Computed values

| Crystal | Space group | Theory | Result |
|---|---|---|---|
| La2Co2SiC | Immm, No. 71 | r2SCAN meta-GGA | 3p orbital population per Si atom (occupied states) 3.1; occupied Si 3p band centre relative to EF -2.98 eV; 2p orbital population per C atom (occupied states) 3.2; occupied C 2p band centre relative to EF -3.77 eV |
| La2Pt3Ga4Sn | P-4m2, No. 115 | r2SCAN meta-GGA | hyperbolic bandwidth 0.00 eV; average interband dielectric loss factor ε″ over the 800–2500 nm band 32 |